Q: What does mBEEF give for the Ti-In-Bi compound Ti₆InBi (space group Amm2)?
A: The electronic density of states near the Fermi level (within about 0.4 eV) is 1.224 states/eV per atom.

Q: What does PBEsol give for Y_Zn⁰ in La-Y-Ru-Zn compound LaYRu₂Zn (space group Imm2) (periodic cell with 30 atoms)?
A: The electronic density of states near the Fermi level (within about 0.4 eV) is 0.768 states/eV per atom.

Q: What does TM give for a neutral Nb vacancy in TaNbAl2 (space group P4/mmm) (32-atom cell)?
A: The electronic density of states near the Fermi level (within about 0.4 eV) is 0.495 states/eV per atom.

Q: What does HSE06 give for Au substituting for Sn in Ti3Sn (space group Pm-3m) (1 in 8)?
A: The electronic density of states near the Fermi level (within about 0.4 eV) is 0.913 states/eV per atom.

Q: What does HSEsol give for a neutral P vacancy in LiNi2P2 (space group I4/mmm) (25-atom cell)?
A: The electronic density of states near the Fermi level (within about 0.4 eV) is 0.379 states/eV per atom.

Task: estimate the r2SCAN+SOC result for Ti_W (next to 6 V and 2 W) in V-W compound V₃W₅ (space group Im-3m) (1 in every 20 substituted).
Answer: electronic density of states near the Fermi level (within about 0.4 eV) 0.759 states/eV per atom

Q: What does HSE06 give for the Ti-Rh-Co-Ir compound Ti₃RhCo₄Ir₄ (space group P2/m) (remark: doubtful: the cell isn't fully relaxed)?
A: The electronic density of states near the Fermi level (within about 0.4 eV) is 0.280 states/eV per atom, the spin polarisation near the Fermi level is -44.94 % and the maximum local spin moment is 2.311 μ_B.

Q: What does PBEsol give for Na_In (11-fold site) in Ni-In compound Ni₂In₃ (space group P-3m1) (1 in every 27 substituted)?
A: The electronic density of states near the Fermi level (within about 0.4 eV) is 0.355 states/eV per atom.

Task: estimate the PBEsol result for Co_Si in nickel silicide NiSi (space group Pmmn) (12.5% Co doping).
Answer: electronic density of states near the Fermi level (within about 0.4 eV) 0.427 states/eV per atom, spin polarisation near the Fermi level -10.84 %, total spin magnetic moment of the cell 1.296 μ_B and maximum local spin moment 0.866 μ_B

Q: What does r2SCAN give for C_B in yttrium iridium boride YIr₄B₄ (space group P4₂/n) (1 in every 16 substituted)?
A: The electronic density of states near the Fermi level (within about 0.4 eV) is 0.280 states/eV per atom.

Task: estimate the HSE06 result for the lanthanum gold silicide LaAu₆Si₂ (space group P4/mmm).
Answer: electronic density of states near the Fermi level (within about 0.4 eV) 0.318 states/eV per atom

Task: estimate the MS-PBEl result for Li_Pt (next to 3 Pt and 3 Te) in mitrofanovite Pt₃Te₄ (space group R-3m) (1 in every 12 substituted).
Answer: electronic density of states near the Fermi level (within about 0.4 eV) 0.366 states/eV per atom

Task: estimate the r2SCAN+D3(BJ) result for Te_Pt⁰ (next to 3 S and 3 Se) in Pt₃S₂Se₂Te₂ (space group P3m1) (periodic cell with 36 atoms).
Answer: electronic density of states near the Fermi level (within about 0.4 eV) 0.281 states/eV per atom

Q: What does HSE06 give for Nb4AlSiC2 (space group P-6m2)?
A: The electronic density of states near the Fermi level (within about 0.4 eV) is 0.286 states/eV per atom.

Task: estimate the LDA result for the cobalt gold silicide Co₂AuSi₄ (space group R-3m).
Answer: electronic density of states near the Fermi level (within about 0.4 eV) 0.396 states/eV per atom

Task: estimate the r2SCAN result for Auᵢ⁰ in La-Au-Zn compound La₃Au₃Zn₈ (space group P-1) (periodic cell with 28 atoms).
Answer: electronic density of states near the Fermi level (within about 0.4 eV) 0.464 states/eV per atom

Q: What does PBEsol give for Pd_Nb in WC-type NbN (1 in every 18 substituted)?
A: The electronic density of states near the Fermi level (within about 0.4 eV) is 0.200 states/eV per atom.

Task: estimate the LDA result for the vanadium chromium iridium silicide VCrIrSi (space group F-43m).
Answer: electronic density of states near the Fermi level (within about 0.4 eV) 0.555 states/eV per atom

Task: estimate the BEEF-vdW result for Ti₄V₃C₃N₄ (space group R3m).
Answer: electronic density of states near the Fermi level (within about 0.4 eV) 0.522 states/eV per atom

Task: estimate the PBEsol result for Zn substituting for Ag (site 2 of 5) in SrLaAg10 (space group Pmmm) (1 in 20).
Answer: electronic density of states near the Fermi level (within about 0.4 eV) 0.500 states/eV per atom

Task: estimate the PBEsol result for the Pt-In compound PtIn₂ (space group Fm-3m).
Answer: electronic density of states near the Fermi level (within about 0.4 eV) 0.416 states/eV per atom

Task: estimate the r2SCAN result for Zn_Au (site 2 of 4) in Au-Ag-Cu-Sn compound Au₄AgCu₂Sn₅ (space group P3m1) (1 in every 12 substituted).
Answer: electronic density of states near the Fermi level (within about 0.4 eV) 0.370 states/eV per atom

Task: estimate the N12 result for a neutral Ce vacancy in Ce4Rh12Si (space group Im-3m) (34-atom cell).
Answer: electronic density of states near the Fermi level (within about 0.4 eV) 1.282 states/eV per atom

Q: What does PBEsol give for the Rh-Pt-Pd compound RhPt₂Pd₈ (space group C2/m)?
A: The electronic density of states near the Fermi level (within about 0.4 eV) is 1.657 states/eV per atom.

Q: What does r2SCAN+D3(BJ)-ATM+SOC give for the lanthanum palladium gold arsenide La₂Pd₃AuAs₄ (space group P-4m2)?
A: The electronic density of states near the Fermi level (within about 0.4 eV) is 0.355 states/eV per atom.

Task: estimate the r2SCAN-L result for Snᵢ⁰ in La-Ir-Pd-Sn compound La₃IrPd₂Sn₃ (space group P-62m) (periodic cell with 27 atoms).
Answer: electronic density of states near the Fermi level (within about 0.4 eV) 0.367 states/eV per atom

Task: estimate the HSE06 result for Taᵢ⁰ in titanium tantalum vanadium carbide TiTa₂VC₃ (space group R3m) (periodic cell with 28 atoms).
Answer: electronic density of states near the Fermi level (within about 0.4 eV) 0.339 states/eV per atom

Q: What does PBEsol give for Bi substituting for Zr (8-fold site) in Mn5Si3-type Zr5Si3 (space group P63/mcm) (1 in 20)?
A: The electronic density of states near the Fermi level (within about 0.4 eV) is 0.578 states/eV per atom.

Q: What does HSE12s give for W substituting for Mo in TaVMoRu (space group P4mm) (1 in 8)?
A: The electronic density of states near the Fermi level (within about 0.4 eV) is 0.306 states/eV per atom.

Q: What does SOGGA give for the hafnium molybdenum nitride Hf₃MoN₄ (space group C2/m)?
A: The electronic density of states near the Fermi level (within about 0.4 eV) is 0.411 states/eV per atom.

Q: What does r2SCAN+rVV10 give for Au_Ti in B2 TiRu (1 in every 16 substituted)?
A: The electronic density of states near the Fermi level (within about 0.4 eV) is 0.347 states/eV per atom.

Q: What does PBEsol give for the silver gold oxide AgAu₅O₄ (space group C2/m)?
A: The electronic density of states near the Fermi level (within about 0.4 eV) is 0.413 states/eV per atom and the ΔE_mix vs. R-3m Ag₃O₂ and R-3m Au₃O₂ is -15.29 meV atom⁻¹.